Computed values

r2SCAN with HSE06 band edges predicts that MgLa on 6H-SiC(000-1) (remark: this method failed its lab check) has an electron injection barrier of 1.68 eV and a hole injection barrier of 1.23 eV.